With HISS, we obtain for a (110)-oriented ScAg$_8$ surface [No. 139] (6.1 Å thick layer) (remark: doubtful: it includes the strain energy of another functional's geometry) a surface energy per unit area of 0.82 J m⁻². With HSEsol, we obtain for Ga substituting for Al in LuAuAl [P31m] (1 in 9) a density of states within about 0.4 eV of the Fermi energy of 0.395 states/eV per atom.